According to DFT-PBEsol, a sheet of MgI2 has a CBM depth below vacuum of 2.78 eV. At the DFT-PBEsol level, a sheet of ScAsSe2Te (on the lattice of ScSbSe2Te) (remark: doubtful) shows a CBM depth below vacuum of 4.66 eV.